DFT results

r2SCAN+rVV10 predicts that tetragonal (P42/nmc) Hf0.5Zr0.5O2 with Ga on 3.12% of the cation sites and F on 1.56% of the anion sites (stress-free, one quasi-random Zr16Hf15GaO63F cell) has a mean bond length of gallium atoms of 1.886 Å and a mean bond length of zirconium atoms of 2.149 Å.